First-principles data

crystal	system	method	remark	result
antiparallel bilayer SnSe2 halfway between the AbC AcB and AbC BaC stackings	under -4% biaxial strain, stacking listed bottom to top, anions in uppercase	rev-vdW-DF2	not checked against measurements; sensitive to the choice of valence shells	relative energy ΔE (reference: AbC AcB stacking) 18.31 meV per unit cell; interlayer gap Δz between the interfacial atomic planes 3.163 Å
antiparallel bilayer HfS2 halfway between the AbC AcB and AbC BaC stackings	under -4% biaxial strain, stacking listed bottom to top, anions in uppercase	optB86b-vdW	not checked against measurements; sensitive to the choice of valence shells	relative energy ΔE (reference: AbC AcB stacking) 10.78 meV per unit cell; interlayer gap Δz between the interfacial atomic planes 3.077 Å
antiparallel bilayer of PtS2 with its upper layer shifted 5/12 of the cell's long diagonal from AbC CbA stacking	at -4% biaxial strain, sites lettered from the bottom, anions in capitals, AbC AcB is at 1/3	r²SCAN+rVV10	not checked against measurements	relative energy ΔE (reference: AbC AcB stacking) 9.37 meV per unit cell; interlayer gap Δz between the interfacial atomic planes 3.125 Å; electrostatic potential difference (vacuum above minus vacuum below) 48.7 mV
antiparallel bilayer ZrSe2 halfway between the AbC AcB and AbC BaC stackings	under -2% biaxial strain, stacking listed bottom to top, anions in uppercase	LDA	not checked against measurements; rough, as the gap is nearly or fully closed	relative energy ΔE (reference: AbC AcB stacking) 11.33 meV per unit cell; interlayer gap Δz between the interfacial atomic planes 2.985 Å
antiparallel bilayer of PtSe2 on HfS2 in AbC CbA stacking	stacking listed bottom to top, anions in uppercase, layers strained to a common in-plane lattice constant	rev-vdW-DF2	not checked against measurements; sensitive to the choice of valence shells	relative energy ΔE (reference: AbC AcB stacking) 73.51 meV per unit cell; interlayer gap Δz between the interfacial atomic planes 3.590 Å